Calculations on PdLaSb (P63/mmc, #194) (relaxed using the r2SCAN functional) with HSE06 + Boltzmann transport with a constant mean free path (remark: not checked against measurements; without dispersion, so weakly bound layers or chains may lie too far apart; its Fermi surface is small, so slight doping could change this greatly) yield a transverse orbital magnetoresistance Δρ/ρ (averaged over three axes, with field times mean free path at 100 T nm) of 2.8 %, a transverse orbital magnetoresistance Δρ/ρ (averaged over three axes, with field times mean free path at 1000 T nm) of 120 %, a longitudinal orbital magnetoresistance Δρ/ρ (averaged over three axes, with field times mean free path at 100 T nm) of 0.52 % and a longitudinal orbital magnetoresistance Δρ/ρ (averaged over three axes, with field times mean free path at 1000 T nm) of 5.6 %.
With r²SCAN with spin–orbit coupling + Boltzmann transport with a constant mean free path, we obtain for L12 Rh3Nb (relaxed using the r2SCAN functional) (remark: not checked against measurements) a transverse orbital magnetoresistance Δρ/ρ (averaged over three axes, with field times mean free path at 100 T nm) of 0.29 %, a transverse orbital magnetoresistance Δρ/ρ (averaged over three axes, with field times mean free path at 1000 T nm) of 20 %, a longitudinal orbital magnetoresistance Δρ/ρ (averaged over three axes, with field times mean free path at 100 T nm) of 0.041 % and a longitudinal orbital magnetoresistance Δρ/ρ (averaged over three axes, with field times mean free path at 1000 T nm) of 1.1 %.
With PBEsol + Boltzmann transport with a constant mean free path, we obtain for ZrP2 (Pnma) (r2SCAN structure, axes b < a < c) (remark: not checked against measurements) a transverse orbital magnetoresistance Δρ/ρ (averaged over three axes, with field times mean free path at 100 T nm) of 2.4 %, a transverse orbital magnetoresistance Δρ/ρ (averaged over three axes, with field times mean free path at 1000 T nm) of 92 %, a longitudinal orbital magnetoresistance Δρ/ρ (averaged over three axes, with field times mean free path at 100 T nm) of 0.91 % and a longitudinal orbital magnetoresistance Δρ/ρ (averaged over three axes, with field times mean free path at 1000 T nm) of 25 %.
With r²SCAN + Boltzmann transport with a constant mean free path, we obtain for Zn3Au6Sr2 (R-3c, #167) (relaxed using the r2SCAN functional) (remark: not checked against measurements) a transverse orbital magnetoresistance Δρ/ρ (averaged over three axes, with field times mean free path at 100 T nm) of 7.3 %, a transverse orbital magnetoresistance Δρ/ρ (averaged over three axes, with field times mean free path at 1000 T nm) of 120 %, a longitudinal orbital magnetoresistance Δρ/ρ (averaged over three axes, with field times mean free path at 100 T nm) of 4.1 % and a longitudinal orbital magnetoresistance Δρ/ρ (averaged over three axes, with field times mean free path at 1000 T nm) of 53 %.
With LAK + Boltzmann transport with a constant mean free path, we obtain for CuS2 (Pnnm) (r2SCAN structure, axes c < a < b) (remark: not checked against measurements) a transverse orbital magnetoresistance Δρ/ρ (averaged over three axes, with field times mean free path at 100 T nm) of 0.32 %, a transverse orbital magnetoresistance Δρ/ρ (averaged over three axes, with field times mean free path at 1000 T nm) of 12 %, a longitudinal orbital magnetoresistance Δρ/ρ (averaged over three axes, with field times mean free path at 100 T nm) of 0.19 % and a longitudinal orbital magnetoresistance Δρ/ρ (averaged over three axes, with field times mean free path at 1000 T nm) of 6.6 %.
With LAK + Boltzmann transport with a constant mean free path, we obtain for CrB-type AlHf (Cmcm, #63) (r²SCAN geometry, a < c < b setting) (remark: not checked against measurements) a transverse orbital magnetoresistance Δρ/ρ (averaged over three axes, with field times mean free path at 100 T nm) of 1.1 %, a transverse orbital magnetoresistance Δρ/ρ (averaged over three axes, with field times mean free path at 1000 T nm) of 30 %, a longitudinal orbital magnetoresistance Δρ/ρ (averaged over three axes, with field times mean free path at 100 T nm) of 0.55 % and a longitudinal orbital magnetoresistance Δρ/ρ (averaged over three axes, with field times mean free path at 1000 T nm) of 12 %.
Calculations on Sn4AuNi2 (R-3m, #166) (relaxed using the r2SCAN functional) with PBEsol + Boltzmann transport with a constant mean free path (remark: not checked against measurements) yield a transverse orbital magnetoresistance Δρ/ρ (averaged over three axes, with field times mean free path at 100 T nm) of 1.9 %, a transverse orbital magnetoresistance Δρ/ρ (averaged over three axes, with field times mean free path at 1000 T nm) of 50 %, a longitudinal orbital magnetoresistance Δρ/ρ (averaged over three axes, with field times mean free path at 100 T nm) of 1.2 % and a longitudinal orbital magnetoresistance Δρ/ρ (averaged over three axes, with field times mean free path at 1000 T nm) of 27 %.
With r²SCAN + Boltzmann transport with a constant mean free path, we obtain for Hg2Sr3 (P4/mbm, #127) (relaxed using the r2SCAN functional) (remark: not checked against measurements; a lower, magnetic state may exist) a transverse orbital magnetoresistance Δρ/ρ (averaged over three axes, with field times mean free path at 100 T nm) of 3.5 %, a transverse orbital magnetoresistance Δρ/ρ (averaged over three axes, with field times mean free path at 1000 T nm) of 50 %, a longitudinal orbital magnetoresistance Δρ/ρ (averaged over three axes, with field times mean free path at 100 T nm) of 1.4 % and a longitudinal orbital magnetoresistance Δρ/ρ (averaged over three axes, with field times mean free path at 1000 T nm) of 16 %.
With r²SCAN with spin–orbit coupling + Boltzmann transport with a constant mean free path, we obtain for PbZn5La2 (Cmcm, #63) (r²SCAN geometry, a < c < b setting) (remark: not checked against measurements) a transverse orbital magnetoresistance Δρ/ρ (averaged over three axes, with field times mean free path at 100 T nm) of 3.4 %, a transverse orbital magnetoresistance Δρ/ρ (averaged over three axes, with field times mean free path at 1000 T nm) of 84 %, a longitudinal orbital magnetoresistance Δρ/ρ (averaged over three axes, with field times mean free path at 100 T nm) of 1.5 % and a longitudinal orbital magnetoresistance Δρ/ρ (averaged over three axes, with field times mean free path at 1000 T nm) of 33 %.
With PBEsol + Boltzmann transport with a constant mean free path, we obtain for Au2SrGe2 (I4/mmm, #139) (relaxed using the r2SCAN functional) (remark: not checked against measurements) a transverse orbital magnetoresistance Δρ/ρ (averaged over three axes, with field times mean free path at 100 T nm) of 1.1 %, a transverse orbital magnetoresistance Δρ/ρ (averaged over three axes, with field times mean free path at 1000 T nm) of 28 %, a longitudinal orbital magnetoresistance Δρ/ρ (averaged over three axes, with field times mean free path at 100 T nm) of 0.26 % and a longitudinal orbital magnetoresistance Δρ/ρ (averaged over three axes, with field times mean free path at 1000 T nm) of 7.6 %.
Calculations on YMo6Se8 (R-3) (r2SCAN structure) with r²SCAN + Boltzmann transport with a constant mean free path (remark: not checked against measurements) yield a transverse orbital magnetoresistance Δρ/ρ (averaged over three axes, with field times mean free path at 100 T nm) of 1.6 %, a transverse orbital magnetoresistance Δρ/ρ (averaged over three axes, with field times mean free path at 1000 T nm) of 42 %, a longitudinal orbital magnetoresistance Δρ/ρ (averaged over three axes, with field times mean free path at 100 T nm) of 0.75 % and a longitudinal orbital magnetoresistance Δρ/ρ (averaged over three axes, with field times mean free path at 1000 T nm) of 27 %.
Calculations on InPd2 (Pnma, #62) (DFT-r2SCAN optimised structure, b0 < a0 < c0) with LAK + Boltzmann transport with a constant mean free path (remark: not checked against measurements) yield a transverse orbital magnetoresistance Δρ/ρ (averaged over three axes, with field times mean free path at 100 T nm) of 3.1 %, a transverse orbital magnetoresistance Δρ/ρ (averaged over three axes, with field times mean free path at 1000 T nm) of 56 %, a longitudinal orbital magnetoresistance Δρ/ρ (averaged over three axes, with field times mean free path at 100 T nm) of 2.3 % and a longitudinal orbital magnetoresistance Δρ/ρ (averaged over three axes, with field times mean free path at 1000 T nm) of 36 %.
Calculations on YZn12 (I4/mmm) (r2SCAN structure) with PBEsol + Boltzmann transport with a constant mean free path (remark: not checked against measurements) yield a transverse orbital magnetoresistance Δρ/ρ (averaged over three axes, with field times mean free path at 100 T nm) of 2.9 %, a transverse orbital magnetoresistance Δρ/ρ (averaged over three axes, with field times mean free path at 1000 T nm) of 72 %, a longitudinal orbital magnetoresistance Δρ/ρ (averaged over three axes, with field times mean free path at 100 T nm) of 1.8 % and a longitudinal orbital magnetoresistance Δρ/ρ (averaged over three axes, with field times mean free path at 1000 T nm) of 30 %.
With r²SCAN with spin–orbit coupling + Boltzmann transport with a constant mean free path, we obtain for hcp cadmium (relaxed using the r2SCAN functional) (remark: not checked against measurements) a transverse orbital magnetoresistance Δρ/ρ (averaged over three axes, with field times mean free path at 100 T nm) of 1.8 %, a transverse orbital magnetoresistance Δρ/ρ (averaged over three axes, with field times mean free path at 1000 T nm) of 36 %, a longitudinal orbital magnetoresistance Δρ/ρ (averaged over three axes, with field times mean free path at 100 T nm) of 0.46 % and a longitudinal orbital magnetoresistance Δρ/ρ (averaged over three axes, with field times mean free path at 1000 T nm) of 10 %.
Calculations on GaMg2Li (Fm-3m, #225) (relaxed using the r2SCAN functional) with PBEsol + Boltzmann transport with a constant mean free path (remark: not checked against measurements) yield a transverse orbital magnetoresistance Δρ/ρ (averaged over three axes, with field times mean free path at 100 T nm) of 2.5 %, a transverse orbital magnetoresistance Δρ/ρ (averaged over three axes, with field times mean free path at 1000 T nm) of 78 %, a longitudinal orbital magnetoresistance Δρ/ρ (averaged over three axes, with field times mean free path at 100 T nm) of 1.4 % and a longitudinal orbital magnetoresistance Δρ/ρ (averaged over three axes, with field times mean free path at 1000 T nm) of 29 %.
With PBEsol + Boltzmann transport with a constant mean free path, we obtain for TlBi2 (P6/mmm) (r2SCAN structure) (remark: not checked against measurements; without dispersion, so weakly bound layers or chains may lie too far apart; the lattice has imaginary phonons at 295 K in one or more functionals) a transverse orbital magnetoresistance Δρ/ρ (averaged over three axes, with field times mean free path at 100 T nm) of 1.6 %, a transverse orbital magnetoresistance Δρ/ρ (averaged over three axes, with field times mean free path at 1000 T nm) of 36 %, a longitudinal orbital magnetoresistance Δρ/ρ (averaged over three axes, with field times mean free path at 100 T nm) of 0.50 % and a longitudinal orbital magnetoresistance Δρ/ρ (averaged over three axes, with field times mean free path at 1000 T nm) of 7.7 %.
With HSE06 + Boltzmann transport with a constant mean free path, we obtain for NiHfP (Pnma, #62) (DFT-r2SCAN optimised structure, b0 < a0 < c0) (remark: not checked against measurements) a transverse orbital magnetoresistance Δρ/ρ (averaged over three axes, with field times mean free path at 100 T nm) of 2.4 %, a transverse orbital magnetoresistance Δρ/ρ (averaged over three axes, with field times mean free path at 1000 T nm) of 54 %, a longitudinal orbital magnetoresistance Δρ/ρ (averaged over three axes, with field times mean free path at 100 T nm) of 1.4 % and a longitudinal orbital magnetoresistance Δρ/ρ (averaged over three axes, with field times mean free path at 1000 T nm) of 28 %.
Calculations on Mo2Ni6P3 (Pmmn) (r2SCAN structure, axes a < c < b) with r²SCAN with spin–orbit coupling + Boltzmann transport with a constant mean free path (remark: not checked against measurements) yield a transverse orbital magnetoresistance Δρ/ρ (averaged over three axes, with field times mean free path at 100 T nm) of 3.1 %, a transverse orbital magnetoresistance Δρ/ρ (averaged over three axes, with field times mean free path at 1000 T nm) of 72 %, a longitudinal orbital magnetoresistance Δρ/ρ (averaged over three axes, with field times mean free path at 100 T nm) of 1.0 % and a longitudinal orbital magnetoresistance Δρ/ρ (averaged over three axes, with field times mean free path at 1000 T nm) of 17 %.
With PBEsol + Boltzmann transport with a constant mean free path, we obtain for GaPtHf (P-62c, #190) (relaxed using the r2SCAN functional) (remark: not checked against measurements) a transverse orbital magnetoresistance Δρ/ρ (averaged over three axes, with field times mean free path at 100 T nm) of 2.1 %, a transverse orbital magnetoresistance Δρ/ρ (averaged over three axes, with field times mean free path at 1000 T nm) of 65 %, a longitudinal orbital magnetoresistance Δρ/ρ (averaged over three axes, with field times mean free path at 100 T nm) of 0.95 % and a longitudinal orbital magnetoresistance Δρ/ρ (averaged over three axes, with field times mean free path at 1000 T nm) of 25 %.
With HSE06 + Boltzmann transport with a constant mean free path, we obtain for fcc iridium (relaxed using the r2SCAN functional) (remark: not checked against measurements) a transverse orbital magnetoresistance Δρ/ρ (averaged over three axes, with field times mean free path at 100 T nm) of 0.37 %, a transverse orbital magnetoresistance Δρ/ρ (averaged over three axes, with field times mean free path at 1000 T nm) of 15 %, a longitudinal orbital magnetoresistance Δρ/ρ (averaged over three axes, with field times mean free path at 100 T nm) of 0.15 % and a longitudinal orbital magnetoresistance Δρ/ρ (averaged over three axes, with field times mean free path at 1000 T nm) of 5.9 %.
Calculations on V2H (C2/m) (r2SCAN structure, axes b < a < c) with PBEsol + Boltzmann transport with a constant mean free path (remark: not checked against measurements; the lattice has imaginary phonons at 295 K in one or more functionals) yield a transverse orbital magnetoresistance Δρ/ρ (averaged over three axes, with field times mean free path at 100 T nm) of 0.66 %, a transverse orbital magnetoresistance Δρ/ρ (averaged over three axes, with field times mean free path at 1000 T nm) of 19 %, a longitudinal orbital magnetoresistance Δρ/ρ (averaged over three axes, with field times mean free path at 100 T nm) of 0.35 % and a longitudinal orbital magnetoresistance Δρ/ρ (averaged over three axes, with field times mean free path at 1000 T nm) of 11 %.
Calculations on Hg11K3 (Immm, #71) (r2SCAN-optimized geometry with lattice parameters a < b < c) with r²SCAN with spin–orbit coupling + Boltzmann transport with a constant mean free path (remark: not checked against measurements) yield a transverse orbital magnetoresistance Δρ/ρ (averaged over three axes, with field times mean free path at 100 T nm) of 6.3 %, a transverse orbital magnetoresistance Δρ/ρ (averaged over three axes, with field times mean free path at 1000 T nm) of 130 %, a longitudinal orbital magnetoresistance Δρ/ρ (averaged over three axes, with field times mean free path at 100 T nm) of 3.3 % and a longitudinal orbital magnetoresistance Δρ/ρ (averaged over three axes, with field times mean free path at 1000 T nm) of 41 %.
Calculations on NbNiSi (Pnma) (r2SCAN structure, axes b < a < c) with r²SCAN + Boltzmann transport with a constant mean free path (remark: not checked against measurements) yield a transverse orbital magnetoresistance Δρ/ρ (averaged over three axes, with field times mean free path at 100 T nm) of 2.4 %, a transverse orbital magnetoresistance Δρ/ρ (averaged over three axes, with field times mean free path at 1000 T nm) of 54 %, a longitudinal orbital magnetoresistance Δρ/ρ (averaged over three axes, with field times mean free path at 100 T nm) of 1.5 % and a longitudinal orbital magnetoresistance Δρ/ρ (averaged over three axes, with field times mean free path at 1000 T nm) of 28 %.
With r²SCAN with spin–orbit coupling + Boltzmann transport with a constant mean free path, we obtain for L12 LaSn3 (Pm-3m) (r2SCAN structure) (remark: not checked against measurements) a transverse orbital magnetoresistance Δρ/ρ (averaged over three axes, with field times mean free path at 100 T nm) of 2.0 %, a transverse orbital magnetoresistance Δρ/ρ (averaged over three axes, with field times mean free path at 1000 T nm) of 47 %, a longitudinal orbital magnetoresistance Δρ/ρ (averaged over three axes, with field times mean free path at 100 T nm) of 1.4 % and a longitudinal orbital magnetoresistance Δρ/ρ (averaged over three axes, with field times mean free path at 1000 T nm) of 23 %.